Computed values

clean wurtzite ZnO(10-10), band of the Zn-O stretch of O bonded to Mo and Zn (mixed with the Zn-O stretch of O bonded to Mo and three Zn; one mode per cell) at the reacting site after the step MoO2Cl2 → MoO2Cl* + Cl*, cell area 1.3 nm² | rev-vdW-DF2 (remark: not checked against measurements; the product may have lower forms) | IR intensity per cell from the dynamic dipole normal to the surface: 17 km/mol
splitting of CH3N(CH3)CH2CHN(CH3)CH3* into CH3N(CH3)CHCH2* and N(CH3)2* on the (010) face of NiSi terminated by nickel and silicon (b the shortest axis, c the longest) | optB88-vdW//rev-vdW-DF2 (remark: the same calculation in rev-vdW-DF2 missed its lab check) | activation barrier relative to the adsorbed reactant: 1.26 eV
amorphous oxide of In and Ga in the atomic ratio 1:2, O atom (bonded to 3 In and 1 Ga; 3.90 Å from the defect) at an O vacancy holding two H (charge +2; as one H on metal and a hydroxyl; the missing O was bonded to 3 Ga; nearest metals Ga at 2.0 Å, Ga at 2.1 Å, Ga at 2.3 Å, Ga at 2.8 Å and Ga at 3.1 Å) | LAK on r2SCAN geometries (remark: such values missed their lab check; a learned potential made the glass) | C_Q(¹⁷O): 1.37 MHz
hafnon (HfSiO4), complex formed by O-site N and Si-site Al, charge +3, spin 1/2, about C1 symmetry, nucleus: Al with 4 O at 1.70 to 1.81 Å, part of the defect, 2.91 Å from the atom with the most spin | DFT-HSE06 (remark: the isotropic part lacks core polarization) | ²⁷Al isotropic hyperfine coupling constant: -0.55 MHz | ²⁷Al anisotropic hyperfine constant b (A∥ = a + 2b): 0.70 MHz
MoCl5* → MoCl4* + Cl* on Mo(321) precovered with 5.4 Al/nm², surface cell area 1.11 nm² | harmonic transition-state theory on RPBE//rev-vdW-DF2 (remark: may be too fast, as any rise to the separated fragments isn't counted) | log10 of the reaction probability per incident gas molecule at 300 °C: 0.0
fluorinated monoclinic HfO2(-111) surface (18.3 F/nm²), C atom (bonded to 3 H, and to Hf of the surface) of intact adsorbed InMe3, surface concentration Γ = 0.76 nm⁻² | r2SCAN ΔSCF on r2SCAN+rVV10 geometries (remark: its lab check passed, but had no case like this; the surface is metastable, as it has a lower form; partly dissociated, with a bond stretched by over 18%; at best metastable, as a reacted form is lower; a bond of the surface opens) | C 1s BE (vs. E_vac of the adsorbate-free surface, one-point calibration to experiment): 289.97 eV
a single Ag adatom at a close-packed step of fcc Co(100) | transition-state theory on r2SCAN+rVV10 with RPBE's prefactor (remark: this method missed its lab check on barriers) | rate constant k(25 °C) per path for descent of the step by hopping: 1900 s⁻¹ | rate constant k(100 °C) per path for descent of the step by hopping: 120000 s⁻¹ | rate constant k(250 °C) per path for descent of the step by hopping: 1.4e+07 s⁻¹ | rate constant k(400 °C) per path for descent of the step by hopping: 1.9e+08 s⁻¹
monoclinic ZrO2 (space group #14), complex formed by Zr-site Ga and O-site Cl, ground-state configuration in each charge state | DFT-HSE06 (remark: not checked against measurements) | ΔE_form at ε_vol = -1.5% (hydrostatic), q = -2, E_F at VBM: 151 meV | ΔE_form at ε_vol = +1.5% (hydrostatic), q = -2, E_F at VBM: -129 meV | strain-induced shift in formation energy under -2% in-plane biaxial strain on (001), q = -2, E_F = E_VBM: 422 meV | strain-induced shift in formation energy under +2% in-plane biaxial strain on (001), q = -2, E_F = E_VBM: -417 meV | ΔE_f (q = -2, E_F = E_VBM) at -1% strain under uniaxial stress along [100]: 42 meV | ΔE_f (q = -2, E_F = E_VBM) at +1% strain under uniaxial stress along [100]: -54 meV
Y on Ta's site in amorphous Ta75Si25, mean over sites | DFT-r2SCAN (remark: a learned potential made the glass) | QTAIM charge of Y: 1.22 e | atoms-in-molecules (AIM) volume of Y: 13.8 Å^3 | Y magnetic moment: 0 μB | distance from Y to its nearest neighbor: 2.67 Å
H2 on the 2×1 Ge(100) surface, each dimer half OH- and half H-terminated, with the OH ends all on one side of the row, associative (non-dissociative) adsorption at 0.78 nm⁻² | r2SCAN+rVV10 | surface deformation energy: 0.01 eV | adsorbate distortion energy: 0.00 eV | interaction energy between the deformed adsorbate and the deformed surface: -0.10 eV | non-local dispersion part of the adsorption energy: -0.05 eV | ΔE_ZPE on adsorption: 0.07 eV | top harmonic vibrational wavenumber of the adsorbate: 4342 cm⁻¹
2H-AlN, complex formed by Al-site Ge and N-site C, q = +1, S = 1/2, approximate Cs symmetry | DFT-HSE06 | N↑ − N↓ summed over all Al atoms: 0.11 electrons | N↑ − N↓ summed over all C atoms: 0.61 electrons | N↑ − N↓ summed over all Ge atoms: 0.00 electrons | N↑ − N↓ summed over all N atoms: 0.28 electrons
a single Co adatom on Ir(110) | DFT-PBEsol (remark: the same calculation in r2SCAN+rVV10 missed its lab check on metal adatoms) | atomic adsorption energy with respect to the isolated atom (negative means binding): -5.591 eV
Ni at the (11-24)[1-100] symmetric tilt boundary in hexagonal close-packed Ru, taking the place of ruthenium atoms, 3.1 solute atoms per square nanometre | PBEsol + Landauer transport (remark: the same calculation in r2SCAN missed its lab check on pure metals' clean boundaries; may not be converged) | additional specific resistance due to the solute: 0.017 fΩ m² | specific resistance: 0.758 fΩ m² | mean electron reflection probability: 57.0 % | Landauer G/A: 0.7523 ×10¹⁵ S/m²
a single Sn adatom at an A step (with a square microfacet) of Re(0001) | r2SCAN+rVV10 (remark: this method missed its lab check on metal adatoms) | adsorption energy of the adatom attached to the step from the lower terrace, free-atom reference (negative = bound): -5.471 eV
amorphous In-Zn oxide (In:Zn = 2:1), O atom (bonded to 4 In; 3.60 Å from the defect) at an O vacancy holding two H (charge +2; as one H on metal and a hydroxyl; the missing O was bonded to 4 In; nearest metals In at 1.9 Å, In at 2.4 Å, In at 2.5 Å, In at 2.9 Å and Zn at 3.5 Å) | LAK on r2SCAN geometries (remark: such values missed their lab check; a learned potential made the glass) | C_Q(¹⁷O): -1.61 MHz
trisilylamine adsorbed on bare β-Si3N4(0001), associative (non-dissociative) adsorption at 0.67 nm⁻² | rev-vdW-DF2//r2SCAN+rVV10 (remark: not checked against measurements; the surface is metastable, as it has a lower form; at best metastable, as a reacted form is lower in r2SCAN+rVV10) | adsorption energy (negative if bound): -2.41 eV
gaseous Pt(NH2)4F2 | PW6B95-D3(BJ)//ωB97X-D3(BJ) (remark: spin-contaminated) | singlet–triplet splitting E(T) − E(S): 23.2 kJ mol⁻¹
gaseous Fe(CO)4(NMe3), name: tetracarbonyl(trimethylamine)iron | ωB97M-V//ωB97X-D3(BJ) (remark: not checked against measurements) | VDE (fragmented anion, loosely held together): 2.76 eV
V_O defect in the interface region of a-La2O3 on a-HfO2, 0.5 Å into the amorphous HfO2 from interface 1, total charge +1, reaction: H in the O vacancy → the vacancy + H on a nearby anion | DFT-HSE06 (remark: one path at one site in one model; a doubtful saddle; no saddle lies above both ends; not checked against measurements) | E_a (forward): 2.65 eV | backward barrier: 0.00 eV
the reaction cyclo[C(CO)CHCHCHCH]* → cyclo[CCHCHCHCH]* + CO* on Rh(100) | harmonic transition-state theory on optB88-vdW//rev-vdW-DF2 (remark: the same calculation in rev-vdW-DF2 missed its lab check on barriers) | log10(k_1/s⁻¹), forward step, T = 200 °C: 5.5 | log10(k_1/s⁻¹), forward step, T = 300 °C: 6.9 | log10(k_1/s⁻¹), forward step, T = 400 °C: 7.9 | base-10 logarithm of the per-site reverse rate constant in s⁻¹ at 300 °C and unit coverages: 4.6 | log10 of the reaction probability per incident gas molecule at 300 °C: 0.0
gaseous SiEt2Cl, name: chlorodiethylsilicon | binary-encounter-Bethe (BEB) theory on Hartree-Fock orbitals with an ωB97M-V threshold (remark: this method missed its lab check) | peak total electron-impact ionisation cross-section: 17.3 Å²
4H-SiC (0001) bearing a single OH on each uppermost Si atom, ordered monolayer of the aminosilane C15H35NOSi (O-H* + R-SiMe2(NMe2) → O-SiMe2R* + HNMe2, R = 11-hydroxyundecyl), 1-molecule cell, 2.44 molecules/nm² | r2SCAN+rVV10 on rev-vdW-DF2 geometries (remark: not checked against measurements; on the hexagonally stacked one of this polytype's two terraces) | ΔE_rxn per molecule (vs uncoated surface + gas, negative if favourable): -1.01 eV
NbCl5* on NbSi2(10-12) (Si-terminated) with 5.2 I per nm² pre-adsorbed, surface cell area 1.53 nm² | RPBE//rev-vdW-DF2 (remark: the same calculation in rev-vdW-DF2 missed its lab check on clean surfaces) | adsorption energy E_ads (negative = bound): 0.27 eV
silicon dangling bond with two Si neighbors and one O neighbor, near the interface between Si(001) and HfO2, 0.4 Å into the Si from interface 1, the upper (001) face of Si against HfO2, total charge 0, reaction: Si• + H2S → Si-SH + H | LC-ωPBE (remark: one path at one site in one model; the bonds that change differ from those named; the released atom ends up bonded, not free; not checked against measurements) | saddle-point energy relative to the neutral dangling bond and H2S at infinite separation: 1.10 eV | energy of the reaction-path end point relative to the neutral dangling bond and H2S at infinite separation: 0.42 eV
intermediate in H3O⁺-mediated acid hydrolysis of the Ge-O bond of Ge(SiH3)3-OH, a SiGe cluster model, in aqueous solution, 3 further explicit waters, etchant at 1 mol/L, associative path; at this point: adduct | B3LYP-D4/C-PCM (remark: a structure keeps a stray imaginary mode) | Ge–O distance to the leaving group: 2.492 Å
zinc blende GaAs (space group #216), complex formed by As-site O and Ga-site Be, charge 0, C3v symmetry, local vibrational mode: the 2nd highest of 3, 2-fold degenerate | RPBE at r2SCAN's lattice | harmonic frequency calculated in the 64-atom host supercell with one k-point: 389 cm⁻¹
(101) surface of α-cristobalite SiO2 with 4.9 Q³ silanols per nm², reaction O-AlMeCl* + H2O2 → O-AlCl(OOH)* + CH4 (co-reactant's ligand exchange; following O-H* + AlMe2Cl → O-AlMeCl* + CH4; the grafted Al is bonded to one O and one OH of the surface), 1.63 nm² supercell | r2SCAN+rVV10 | shift in the cell's dipole toward the vacuum after the step and purge of any gaseous product, referenced to the pre-step surface: 0.43 e Å
heavily rhenium-doped β-Ga2O3 (C2/m) with dopants occupying 4.17% of the gallium sites (1.6×10²¹ atoms/cm³), periodically repeated neutral dopants, site with 6 O neighbors and point symmetry m, r2SCAN lattice constants of the pristine host, no SOC | DFT-r2SCAN (remark: not checked against measurements; dopant states pin the Fermi level, so the carrier count is an estimate) | impurity potential seen by electrons 1.21 eV from E_C at a crystal momentum transfer of 0.67 Å⁻¹ (rms matrix element × V_cell): 42 eV Å³
bilayer of MoSiGeN4 (N-Si-N-Mo-N-Ge-N from the bottom) on MoSiGeN4 (N-Ge-N-Mo-N-Si-N from the bottom) in AbBcBbA CbBaBbC stacking, site order: bottom to top, uppercase = anion | optB86b-vdW (remark: not checked against measurements) | ΔE vs. AbBcBbA BaAcAaB stacking: 47.77 meV per unit cell | interlayer gap Δz between the interfacial atomic planes: 3.124 Å | interlayer shear mode of rigid layers: 8.3 cm⁻¹ | rigid-layer compressional mode frequency: 27.9 cm⁻¹
N on O's site in amorphous Ga-Zn oxide (Ga:Zn = 2:1), mean over sites | HSE06 (relaxed in HSE06) (remark: a learned potential made the glass; not checked against measurements, and a related check on crystals missed) | effective correlation energy U: 0.09 eV
(110) NiF2, reaction Ni(hfac)* + F* + Hhfac(g) → Ni(hfac)2* + HF(g) at a top Ni atom (originally bonded to 5 F), 1.20 nm² surface cell | HSE06-D3(BJ)//r2SCAN+rVV10 (remark: not checked against measurements; crowded by its periodic images) | reaction energy of ligand uptake: 0.74 eV
zinc-blende ZnS(110) at 1 ML H2S (one per top Zn), a third of it split into SH and H, N atom (in C5H16NSi, which has no bond to the surface; bonded to H, 2 C and Si; donating an H bond to S) of reacted SiMe3(NMe2) (turned into C5H16NSi (with H from the slab, with no bond to the surface)), surface concentration Γ = 0.82 nm⁻² | PBEsol ΔSCF on r2SCAN+rVV10 geometries (remark: not checked against measurements; the surface is metastable, as it has a lower form; other products may be lower) | E_B(N 1s) − E_B(N 1s of N bonded to 2 C and one Si in SiMe3(NMe2) gas): 2.43 eV